First-principles data

Formula; Theory; Remark; Result
MgSeTe (68.75% Te)/CdS0.3125Se0.125Te0.5625 heterojunction on GaSb(001); HSE06 + spin-orbit coupling; -; "ΔE_c (CdS0.3125Se0.125Te0.5625 relative to MgSe0.3125Te0.6875) -1.15 eV; ΔE_v (MgSe0.3125Te0.6875 relative to CdS0.3125Se0.125Te0.5625) -0.401 eV; computed bandgap of MgSe0.3125Te0.6875 2.72 eV; computed bandgap of CdS0.3125Se0.125Te0.5625 1.16 eV"
MgZnO (25% Mg)/Mg0.0625Cd0.0625Zn0.875O heterojunction on GaN(0001); HSE06 + spin-orbit coupling; -; "ΔE_c (Mg0.0625Cd0.0625Zn0.875O relative to Mg0.25Zn0.75O) -0.449 eV; computed bandgap of Mg0.25Zn0.75O 3.02 eV; computed bandgap of Mg0.0625Cd0.0625Zn0.875O 2.41 eV"
Al0.1875Ga0.8125N/In0.125Ga0.875N on Al0.1875Ga0.8125N(0001); HSE06 + spin-orbit coupling; -; "ΔE_c (In0.125Ga0.875N relative to Al0.1875Ga0.8125N) -0.576 eV; computed bandgap of Al0.1875Ga0.8125N 3.60 eV; computed bandgap of In0.125Ga0.875N 2.73 eV"
LaScO3/SrZrO3 heterojunction on BiScO3(001); a dielectric-dependent hybrid + spin-orbit coupling; this method failed a lab check: barrier for electrons; ΔE_c (SrZrO3 relative to LaScO3) -0.873 eV
MgSSe (81.25% Se)/ZnSeTe (56.25% Te) heterojunction on ZnSe0.4375Te0.5625(001); HSE06 + spin-orbit coupling; -; "ΔE_c (ZnSe0.4375Te0.5625 relative to MgS0.1875Se0.8125) -0.119 eV; ΔE_v (MgS0.1875Se0.8125 relative to ZnSe0.4375Te0.5625) -1.59 eV; computed bandgap of MgS0.1875Se0.8125 3.60 eV; computed bandgap of ZnSe0.4375Te0.5625 1.89 eV"
Al0.0625Ga0.9375N/AlN on Al0.4375Ga0.5625N(0001); HSE06 + spin-orbit coupling; -; "ΔE_c (AlN relative to Al0.0625Ga0.9375N) 1.30 eV; computed bandgap of Al0.0625Ga0.9375N 3.41 eV; computed bandgap of AlN 5.32 eV"
Zn0.1875Cd0.5625Mg0.25Te/CdSeTe (43.75% Te) heterojunction on CdTe(001); HSE06 + spin-orbit coupling; -; "ΔE_c (CdSe0.5625Te0.4375 relative to Zn0.1875Cd0.5625Mg0.25Te) -0.668 eV; ΔE_v (Zn0.1875Cd0.5625Mg0.25Te relative to CdSe0.5625Te0.4375) 0.0573 eV; computed bandgap of Zn0.1875Cd0.5625Mg0.25Te 1.64 eV; computed bandgap of CdSe0.5625Te0.4375 1.03 eV"
InP/GaAsSb (56.25% Sb) heterojunction on InP(001); HSE06 + spin-orbit coupling; -; "ΔE_c (GaAs0.4375Sb0.5625 relative to InP) 0.180 eV; ΔE_v (InP relative to GaAs0.4375Sb0.5625) -0.872 eV; computed bandgap of InP 1.38 eV; computed bandgap of GaAs0.4375Sb0.5625 0.693 eV"
PbTiO3/La0.5Bi0.5AlO3 heterojunction on NaTaO3(001); a dielectric-dependent hybrid + spin-orbit coupling; this method failed a lab check: barrier for electrons; ΔE_c (La0.5Bi0.5AlO3 relative to PbTiO3) 1.29 eV
ZnCdSe (43.75% Zn)/Cd0.375Mg0.625S0.125Se0.6875Te0.1875 heterojunction on Cd0.375Mg0.625S0.125Se0.6875Te0.1875(001); HSE06 + spin-orbit coupling; -; "ΔE_c (Cd0.375Mg0.625S0.125Se0.6875Te0.1875 relative to Zn0.4375Cd0.5625Se) 0.503 eV; ΔE_v (Zn0.4375Cd0.5625Se relative to Cd0.375Mg0.625S0.125Se0.6875Te0.1875) 0.218 eV; computed bandgap of Zn0.4375Cd0.5625Se 1.56 eV; computed bandgap of Cd0.375Mg0.625S0.125Se0.6875Te0.1875 2.28 eV"
InGaAs (12.5% In)/Al0.0625Ga0.9375As0.625Sb0.375 heterojunction on Al0.0625Ga0.9375As0.625Sb0.375(001); HSE06 + spin-orbit coupling; -; "ΔE_c (Al0.0625Ga0.9375As0.625Sb0.375 relative to In0.125Ga0.875As) 0.298 eV; ΔE_v (In0.125Ga0.875As relative to Al0.0625Ga0.9375As0.625Sb0.375) -0.228 eV; computed bandgap of In0.125Ga0.875As 0.772 eV; computed bandgap of Al0.0625Ga0.9375As0.625Sb0.375 0.842 eV"
AlGaSb (56.25% Al)/AlGaSb (12.5% Al) heterojunction on InAs(001); HSE06 + spin-orbit coupling; -; "ΔE_c (Al0.125Ga0.875Sb relative to Al0.5625Ga0.4375Sb) -0.299 eV; ΔE_v (Al0.5625Ga0.4375Sb relative to Al0.125Ga0.875Sb) -0.191 eV; computed bandgap of Al0.5625Ga0.4375Sb 1.22 eV; computed bandgap of Al0.125Ga0.875Sb 0.733 eV"